First-principles data

clean GaAs(001)-c(4×4)β, strained by +3.0% in its plane, neutral Sb atom on As's site, 1.35 nm² supercell by HSE06-D3(BJ)//r²SCAN+rVV10 (remark: r2SCAN+rVV10 missed its lab check) → segregation energy from the eighth atomic layer to the top atomic layer (negative if favourable) -0.67 eV, segregation energy from the eighth atomic layer to the second atomic layer (a fourfold site next to two anions) (negative if favourable) -0.30 eV, segregation energy from the eighth atomic layer to the second atomic layer (a threefold site next to one anion) (negative if favourable) -0.39 eV, segregation energy from the eighth atomic layer to the fourth atomic layer (negative if favourable) -0.19 eV, segregation energy from the eighth atomic layer to the sixth atomic layer (negative if favourable) 0.04 eV